First-principles data

I8NbO2Rb2V (space group P-1, no. 2) / SCAN+rVV10 (remark: doubtful: it includes the strain energy of another functional's geometry) / enthalpy of formation: -1.43 eV atom⁻¹
Be3CuS4 (space group P-43m) / LAK (remark: doubtful: it includes the strain energy of another functional's geometry) / enthalpy of formation: -0.92 eV atom⁻¹
Ag2Cu2InNi4Sn3 (space group Imm2, no. 44) / MACE-MPA-0 (machine-learned potential) / enthalpy of formation: -0.02 eV atom⁻¹
GaRuSr2 (space group R3m, no. 160) / HSE06 / enthalpy of formation: -0.20 eV atom⁻¹
Se2Ta (space group R-3m, no. 166) / vdW-DF2 / enthalpy of formation: -0.71 eV atom⁻¹
HfZrTaSe6 (space group R3), sheet, 1 layer / BEEF-vdW (remark: doubtful: it includes the strain energy of another functional's geometry) / enthalpy of formation: -1.05 eV atom⁻¹
NbMnRuIr (space group F-43m) / vdW-DF (remark: doubtful: it includes the strain energy of another functional's geometry) / enthalpy of formation: -0.31 eV atom⁻¹
BaF6RbRh (space group F-43m, no. 216) / SevenNet-0 (machine-learned potential) / enthalpy of formation: -2.63 eV atom⁻¹
Ag3In2Sn2 (space group C2/m) / rev-vdW-DF2 (remark: doubtful: it includes the strain energy of another functional's geometry) / enthalpy of formation: 0.07 eV atom⁻¹
F8Ge2Sn (space group C2/m, no. 12) / r2SCAN+rVV10 / enthalpy of formation: -2.44 eV atom⁻¹
Ag2SrTe2 (space group I4/mmm, no. 139) / rSCAN (remark: doubtful: it includes the strain energy of another functional's geometry) / enthalpy of formation: -0.78 eV atom⁻¹
AlCu2N2ScSr2 (space group Imma, no. 74) / r2SCAN+D3(BJ)-ATM+SOC (remark: doubtful: it includes the strain energy of another functional's geometry) / enthalpy of formation: -0.59 eV atom⁻¹
O4RhSb (space group P21/c, no. 14) / MS-PBEl (remark: doubtful: it includes the strain energy of another functional's geometry) / enthalpy of formation: -1.09 eV atom⁻¹
AgAuCu5In2 (space group Cm, no. 8) / r²SCAN / enthalpy of formation: 0.01 eV atom⁻¹
Pb5S4SeSnTe (space group Pm, no. 6) / r²SCAN / enthalpy of formation: -0.58 eV atom⁻¹
Lu3NiAl3Ge2 (space group P-62m) / PET-OMat-S (machine-learned potential) / enthalpy of formation: -0.74 eV atom⁻¹